First-principles data

The (1 0 0) facet of Ti2RuNiGe2 in Pmn21 (d_slab = 3.8 Å) was studied in DFT-r2SCAN, where its electronic density of states near the Fermi level (within about 0.2 eV) equals 0.696 states/eV per atom.

Within SCAN+rVV10, the (0 1 0) facet of PbSn5Te6 in C2/m (d_slab = 20.1 Å) is found to have an ionization potential of 4.50 eV.

Within DFT-PBEsol, a Ga dopant on a Ge site (Ga_Ge) in TiGeO4 in P21212 (substitution level 1/8) is found to have an energy of substitution of 1.35 eV.

HfPt4S2Se8 in P-3m1 was studied in BEEF-vdW, where its calculated E_LUMO − E_HOMO equals 0.143 eV.

Al substituting for Ge (site 1 of 13) in SnGe13C2 in Cm (1 in 39) was studied in DFT-r2SCAN, where its electronic density of states near the Fermi level (within about 0.4 eV) equals 0.108 states/eV per atom.

Within vdW-DF3-opt1, a Ti dopant on a Ta site (Ti_Ta) in TaNbCo3Cu in R3m (substitution level 1/4) is found to have an electronic density of states near the Fermi level (within about 0.4 eV) of 1.354 states/eV per atom.

Within DFT-PBEsol, Hf at a substitutional site (Hf_Ti) (site 1 of 2) in Ti in C2/m (substitution level 1/36) is found to have an electronic density of states near the Fermi level (within about 0.4 eV) of 1.427 states/eV per atom.

Within DFT-PBEsol, InGa4NAs4 in Cm is found to have a Debye temperature from elastic constants of 323.2 K.